Calculated properties

- ScIrCoIn (No. 216), neutral scandium on the indium site, 32-atom supercell, elemental reference states: PBEsol+SOC defect formation energy -0.98 eV
- PuAl3 (Pm-3m): mTASK (remark: not the ground state) density of states N(E) averaged over approximately E_F ± 0.4 eV 1.299 states/eV per atom, spin polarization near the Fermi level 72.05 %, largest local magnetic moment (spin contribution) 5.308 μ_B